Computed values

amorphous oxide of Ga and Zn in the atomic ratio 1:2, O atom (bonded to 1 Ga and 2 Zn; 3.47 Å from the defect) at interstitial H (charge -1; as H on metal; nearest metals Zn at 1.6 Å, Zn at 1.7 Å, Ga at 2.5 Å, Zn at 2.9 Å and Zn at 2.9 Å) by DFT (r2SCAN) (remark: not checked against measurements; a learned potential made the glass; usually not the lowest form at this charge; includes a lasting rearrangement of the glass; without the cell's charged background, about 0.2 eV higher per unit of positive charge; with the core hole its sign may differ) → initial-state O 1s binding-energy shift (relative to its element's mean in the defect-free film) -0.12 eV, initial-state O 1s binding-energy shift (relative to the same atom without the defect) 0.20 eV
In-Ga-Zn oxide (amorphous, 1:4:1 metal atomic ratio), O atom (neighbours Zn at 1.89 Å (which has 4 O), In at 2.01 Å (5 O), In at 2.12 Å (6 O)), defect-free, quenched sample 5 by DFT (r2SCAN) (remark: not checked against measurements; a learned potential made the glass) → initial-state O 1s binding-energy shift (relative to its element's mean in the defect-free film) -0.36 eV
In-Ga-Zn oxide (amorphous, 2:1:2 metal atomic ratio), O atom (bonded to 2 In and 1 Zn; 2.77 Å from the defect) at interstitial H (charge -1; as H on metal; nearest metals Zn at 1.6 Å, Ga at 1.8 Å, In at 2.8 Å, In at 3.1 Å and In at 3.3 Å) by DFT (r2SCAN) (remark: not checked against measurements; a learned potential made the glass; usually not the lowest form at this charge; without the cell's charged background, about 0.2 eV higher per unit of positive charge; with the core hole its sign may differ) → initial-state O 1s binding-energy shift (relative to its element's mean in the defect-free film) -0.38 eV, initial-state O 1s binding-energy shift (relative to the same atom without the defect) -0.09 eV
amorphous In2O3, O atom (bonded to 4 In; 2.46 Å from the defect) at an O vacancy holding two H (charge 0; as two H on metals; the missing O was bonded to 4 In; nearest metals In at 2.1 Å, In at 2.2 Å, In at 2.4 Å, In at 2.9 Å and In at 3.9 Å) by DFT (r2SCAN) (remark: not checked against measurements; a learned potential made the glass; with the core hole its sign may differ) → initial-state O 1s binding-energy shift (relative to its element's mean in the defect-free film) 0.08 eV, initial-state O 1s binding-energy shift (relative to the same atom without the defect) -0.41 eV
amorphous In-Ga-Zn oxide (In:Ga:Zn = 3:2:1), O atom (bonded to 1 In, 1 Ga and 1 Zn; 2.73 Å from the defect) at an O vacancy (charge +2; the missing O was bonded to 1 In, 2 Ga and 1 Zn; nearest metals In at 2.3 Å, Ga at 2.3 Å, Ga at 2.4 Å, Zn at 2.9 Å and Ga at 3.0 Å) by DFT (r2SCAN) (remark: not checked against measurements; a learned potential made the glass; without the cell's charged background, about 0.2 eV higher per unit of positive charge; with the core hole its sign may differ) → initial-state O 1s binding-energy shift (relative to its element's mean in the defect-free film) -0.04 eV, initial-state O 1s binding-energy shift (relative to the same atom without the defect) 0.33 eV
amorphous oxide of In and Ga in the atomic ratio 1:2, O atom (neighbours Ga at 1.82 Å (which has 4 O), Ga at 1.87 Å (4 O), In at 2.14 Å (5 O)), defect-free, quenched sample 7 by DFT (r2SCAN) (remark: not checked against measurements; a learned potential made the glass) → initial-state O 1s binding-energy shift (relative to its element's mean in the defect-free film) -0.05 eV
amorphous oxide of In and Ga in the atomic ratio 3:1, O atom (bonded to 4 In; 2.39 Å from the defect) at an O vacancy with one H 3.2 Å away (charge -1; as H on metal; the missing O was bonded to 4 In; the metals nearest to the vacant site are In at 1.8 Å, In at 1.8 Å, In at 2.4 Å, In at 3.8 Å and In at 3.8 Å) by DFT (r2SCAN) (remark: not checked against measurements; a learned potential made the glass; metals trap two of the electrons, and in HSE06 such forms are almost never as stable as charge +1; without the cell's charged background, about 0.2 eV higher per unit of positive charge; with the core hole its sign may differ) → initial-state O 1s binding-energy shift (relative to its element's mean in the defect-free film) 0.11 eV, initial-state O 1s binding-energy shift (relative to the same atom without the defect) 0.23 eV
In-Ga-Zn oxide (amorphous, 2:3:1 metal atomic ratio), O atom (bonded to 1 In and 2 Ga; 3.07 Å from the defect) at an O vacancy (charge +2; the missing O was bonded to 3 In; nearest metals In at 2.2 Å, In at 2.4 Å, In at 2.7 Å, Ga at 2.8 Å and Zn at 3.3 Å) by DFT (r2SCAN) (remark: not checked against measurements; a learned potential made the glass; without the cell's charged background, about 0.2 eV higher per unit of positive charge; with the core hole its sign may differ) → initial-state O 1s binding-energy shift (relative to its element's mean in the defect-free film) 0.21 eV, initial-state O 1s binding-energy shift (relative to the same atom without the defect) 0.34 eV